DFT results

According to ωB97X-D3(BJ), the transition state of the gas-phase silylation TaI5 + SiHCl3 → Ta(SiCl3)I4 + HI (singlet path) has a forming H–I bond length of 1.69 Å and a Mayer bond order of the forming H-I bond of 0.68.
At the ωB97X-D3(BJ) level, the transition state for conversion of Hf(OH)2I2 and H2O into Hf(OH)3I and HI by homogeneous vapor-phase protonolysis (S = 0 pathway) shows a forming H–I bond length of 1.70 Å and a Mayer bond order of the forming H-I bond of 0.78.